First-principles data

According to rev-vdW-DF2//r2SCAN+rVV10, the etch reaction GaF3(s) + DME(g) → GaF3(DME)(g) (DME = 1,2-dimethoxyethane) of bulk solid GaF3 (space group R-3c) (remark: only r2SCAN+rVV10 has a lab check's verdict) has a ΔE_rxn per atom removed (overall reaction) of 0.93 eV.